Computed values

Calculations on the etch step (*O)2SiF2 + HF(g) + NH3(g) → (*O)SiF3 + *OH + NH3(g) (HF breaking the Si-O back bond, with NH3 as the proton's relay; once the site has reacted with 1 HF) on a-SiO2 with F at an areal density of 4.1 × 10¹⁴ cm⁻² (at the Si atom initially bonded to two F (1.56, 1.57 Å) and two O (1.60, 1.60 Å), 1.60 Å bond cleaved, 1.45 nm² surface cell) with HSE06-D3(BJ)//r2SCAN+rVV10 (remark: one edge is a state of the slab's back; one patch of a glass that a learned potential made; one site of one small amorphous model; the surface is metastable, as it has a lower form) yield a calculated gap between the highest occupied and lowest unoccupied levels of the thin slab before reaction, including surface states of 7.66 eV, a vacuum-referenced highest occupied eigenvalue of the slab prior to the step of -9.83 eV, an E_LUMO (slab, before reaction, vs. vacuum) of -2.17 eV, a calculated post-step slab gap (thin slab, incl. surface states, free of gaseous products) of 7.71 eV, a position of the slab's highest occupied electronic level after the step and loss of any gaseous product (vacuum level set to zero) of -9.68 eV and a slab LUMO energy vs. vacuum after reaction, with any gas-phase product removed of -1.97 eV.